{"formula": "wurtzite AlSb", "case": "-1.5% equibiaxial strain in (0001)", "xc": "DFT (PBEsol)", "energy relative to the unstrained structure [meV atom⁻¹]": 5.109, "average in-plane normal stress (+ tensile, − compressive) [GPa]": -1.869}
{"formula": "TaNbMo2P4", "sg": "Amm2", "xc": "DFT (LDA)", "electronic DOS in a window of about ±0.2 eV centered on the Fermi energy [states/eV per atom]": 0.469}